Calculated properties

optB88-vdW//r2SCAN+rVV10 run on a-Al2O3 (7.2 OH/nm²), reaction Mo(cht)(CO)3 → Mo(cht)(CO)2* + CO (Mo(cht)(CO)3 = tricarbonyl(cycloheptatriene)molybdenum) at a full inhibitor layer of butylphosphonic acid (bound by BuPO3H2 + OH* → PC4H10O3* + H2O; 5.4 per nm²), slab cell with a surface area of 1.11 nm² (remark: not checked against measurements; from a constrained structure, not a true saddle; one patch of a glass that a learned potential made; the reference layer relaxed to a lower form; the slab has a lower form) finished: TS energy relative to separated reactants = 13.06 eV, activation energy Ea referenced to the adsorbed state = 14.02 eV, ΔE‡ shift of the TS level by the inhibitor (inhibited − uninhibited, best site on each) = 12.91 eV
hybrid DFT (HSE06) run on V_N in the a-HfO2/TiN(111) stack (two TiN(111) electrodes, O excess of 5.2 nm⁻²), 1.1 Å into the electrode, measured from interface 1, bonded to 6×Ti, 8.6×10¹³/cm² (remark: one site in one model; includes a wider rearrangement of the stack; run without spin; only its sign was checked against measurements) finished: electron barrier shift (positive for an increase in effective work function) = -0.03 eV
DFT (r2SCAN) run on amorphous 5:1:3 indium-gallium-zinc oxide, O atom (bonded to 4 In; 3.14 Å from the defect) at an O vacancy (charge 0; the missing O was bonded to 3 In and 1 Zn; nearest metals In at 1.7 Å, In at 1.9 Å, Zn at 2.2 Å, In at 2.7 Å and In at 3.5 Å) (remark: not checked against measurements; a learned potential made the glass; with the core hole its sign may differ) finished: initial-state O 1s core-level binding energy shift relative to the O average in the defect-free film = 0.22 eV, initial-state ΔBE(O 1s) vs. the same atom without the defect = -0.03 eV
ωB97M-V//ωB97X-D3(BJ) run on the gas-phase dissociation Fe(CO)4(OH2)⁺ → Fe(CO)4⁺ + H2O (remark: not checked against measurements; the double hybrid and the other functionals disagree; a ground state's spin is unsure) finished: dissociation energy D_0 = 0.86 eV